Computed values

Crystal; Symmetry; Case; Theory; Remark; Product of resistivity and electron mean free path along the c direction [10⁻¹⁶ Ω m²]
Au2In3Sb; No. 160; -; r²SCAN; -; 14.10
Sr2IrAuC; No. 123; -; r²SCAN; -; 8.242
SrZn3Ag2; P6/mmm; on the lattice of SrAu3Ag2; r²SCAN; -; 11.06
BaZnGa; No. 194; -; r²SCAN; -; 43.77
SrAgIn2Sn; No. 107; -; r²SCAN; -; 101.5
MgRh2PdB; No. 123; -; r²SCAN; -; 12.59
PtCu2Sn2; No. 187; -; r²SCAN; -; 16.75
Zr2Ta2Rh; No. 139; -; r²SCAN; -; 20.33
YAgZn; No. 187; using the YAgAl cell parameters; r²SCAN; -; 11.01
LuScIn; P4/nmm; -; r²SCAN; -; 30.33
Mg2LiNi; No. 123; -; r²SCAN; -; 10.39
Hf3CO2; No. 139; using the Hf3CN2 cell parameters; r²SCAN; -; 18.23
ScInC; R-3m; on the lattice of ScInO; GGA-PBEsol; -; 20.62
SrAgIn2Ge; I4mm; -; GGA-PBEsol; -; 80.28
Ti2N; P-3m1; on the lattice of Hf2N; BEEF-vdW; doubtful: a control may not isolate what it is meant to, or may not be quite as described; 11.68
NbPt2Zn3; No. 123; using the NbNi2Zn3 cell parameters; GGA-PBEsol; -; 17.82